| Crystal | Symmetry | Theory | Remark | Result |
|---|---|---|---|---|
| SrCaAg2P2 | P-3m1 | r2SCAN+rVV10 | - | effective hole mass mh* along the direction of largest mass 0.835 mₑ; energy separation between the highest and second-highest valence bands at the VBM k-point 0.00 eV; limited density-of-states mass mde for electrons 2.53 mₑ |
| CuAuCl4 | C2/c | r²SCAN | - | effective hole mass mh* along the direction of largest mass 29.86 mₑ; energy separation between the highest and second-highest valence bands at the VBM k-point 0.04 eV; closest approach in energy of the next band to the lowest conduction band in the vicinity of the CBM 0.35 eV; smallest energy separation to the next band among states near the valence band maximum 0.00 eV; limited m*_DOS for electrons (r2SCAN) 1.30 mₑ |
| Ba8HfSn7O24 | I4/mmm | r²SCAN | - | effective hole mass mh* along the direction of largest mass 2.00 mₑ; energy separation between the highest and second-highest valence bands at the VBM k-point 0.00 eV; closest approach in energy of the next band to the lowest conduction band in the vicinity of the CBM 2.76 eV; smallest energy separation to the next band among states near the valence band maximum 0.00 eV; abs(Ec↑ − Ec↓) 0.00 eV; absolute VBM offset between spin channels 0.00 eV |
| BaGaOSb | P6₃mc | r²SCAN | - | effective hole mass mh* along the direction of largest mass 4.07 mₑ; energy separation between the highest and second-highest valence bands at the VBM k-point 0.00 eV; closest approach in energy of the next band to the lowest conduction band in the vicinity of the CBM 0.00 eV; smallest energy separation to the next band among states near the valence band maximum 0.00 eV; abs(Ec↑ − Ec↓) 0.00 eV; absolute VBM offset between spin channels 0.00 eV |
| O₁₂SbSn₄Tl | P2₁2₁2 | r²SCAN | - | effective hole mass mh* along the direction of largest mass 13.98 mₑ; energy separation between the highest and second-highest valence bands at the VBM k-point 0.03 eV; closest approach in energy of the next band to the lowest conduction band in the vicinity of the CBM 1.52 eV; smallest energy separation to the next band among states near the valence band maximum 0.00 eV; abs(Ec↑ − Ec↓) 0.00 eV; absolute VBM offset between spin channels 0.00 eV |
| SnS2 | Pc | a calculation of effective masses (r2SCAN on HSE06+D3's structure, without spin-orbit coupling) | or more | effective hole mass mh* along the direction of largest mass 50 mₑ |
| Ag₂BaGeS₄ | I-42m | r2SCAN+rVV10 | - | effective hole mass mh* along the direction of largest mass 0.89 mₑ; energy separation between the highest and second-highest valence bands at the VBM k-point 1.57 eV; closest approach in energy of the next band to the lowest conduction band in the vicinity of the CBM 1.89 eV; smallest energy separation to the next band among states near the valence band maximum 1.40 eV; maximum electron or hole effective mass over all directions 0.89 mₑ |
| SbTeI | P3m1 | r2SCAN+rVV10 | - | effective hole mass mh* along the direction of largest mass 0.70 mₑ; energy separation between the highest and second-highest valence bands at the VBM k-point 1.23 eV; closest approach in energy of the next band to the lowest conduction band in the vicinity of the CBM 0.36 eV; smallest energy separation to the next band among states near the valence band maximum 1.08 eV; maximum electron or hole effective mass over all directions 0.78 mₑ; maximum DOS mass md* of the two carrier types 1.50 mₑ |